{"formula": "NiAs-type cobalt(II) sulfide(10-10) surface", "case": "t_film = 11.4 Å", "xc": "DFT-r2SCAN", "density of states within about 0.2 eV of the Fermi level [states/eV per atom]": 0.705}
{"formula": "Ir3W", "sg": "Pm-3m", "xc": "DFT-r2SCAN", "lattice constant a [Å]": 3.877}